According to r2SCAN+rVV10, rock-salt SbSc [Fm-3m, no. 225] has a unscreened plasma energy of free electrons of 2.72 eV, a lowest plasmon of 15.69 eV, a sunlight absorbed by an opaque piece of 55 %, a daylight through a 10 nm film of 29 % and a mean interband ε2 from 800 to 2500 nm of 12. According to r2SCAN meta-GGA, AlCuLaZn2 [Imm2, no. 44] has a plasma frequency of 4.76 eV, a rms Fermi velocity of 5.09 ×10⁵ m/s, a resistivity times mean free path of 12.1 ×10⁻¹⁶ Ω m², a lowest plasma frequency of 4.01 eV, a highest plasma frequency of 5.17 eV and a resistivity times mean free path along best axis of 10.2 ×10⁻¹⁶ Ω m². At the HSE06 hybrid DFT level, C12H8O10P2W2 [P-1, no. 2] shows a calculated least direct gap of 3.63 eV, a calculated band gap with spin-orbit coupling of 3.52 eV and a calculated least direct gap with spin-orbit coupling of 3.59 eV. According to r2SCAN+U, B3CoLaO7 [Cmme, no. 67] has a formation energy of -2.79 eV per atom. At the r2SCAN+rVV10 shifted to the HSE06 gap level, BiClS [Pnma, no. 62] shows a refractive index at 589 nm (along a) of 2.95, a refractive index at 589 nm (along b) of 2.89 and a refractive index at 589 nm (along c) of 2.80. According to r2SCAN meta-GGA, Ca3Mg3Sr2 [Immm, no. 71] has a plasma frequency of 3.22 eV, a rms Fermi velocity of 4.44 ×10⁵ m/s, a resistivity times mean free path of 24.2 ×10⁻¹⁶ Ω m², a lowest plasma frequency of 2.20 eV, a highest plasma frequency of 4.20 eV and a resistivity times mean free path along best axis of 15.8 ×10⁻¹⁶ Ω m². At the r2SCAN meta-GGA level, CaAgO2 [C2/m] shows a volume of 13.3 Å³ per atom. According to r2SCAN meta-GGA, Sr2La2MgTi3O12 [P1] has a hole mass (at 5° from a) of 1.6 m_e, a hole mass (at 5° from b) of 3.0 m_e and a hole mass (along c) of 39 m_e.